Simulation summary

With r2SCAN+rVV10, we obtain for the reaction O-SiMe3* + ZrCp(NMe2)3 → O-Zr(C5H5)(NMe2)2* + SiMe3(NMe2) (inhibitor's displacement; following O-H* + SiMe3(NMe2) → O-SiMe3* + HNMe2; the grafted Si is bonded to one O of the surface) on α-cristobalite SiO2(101) with 4.9 single silanols per nm² (1.63 nm² cell) (remark: not checked against measurements; a lower path may exist; includes a rearrangement after desorption) an Ea,overall incl. desorption (largest energy increase from any state to a later one) of 2.19 eV.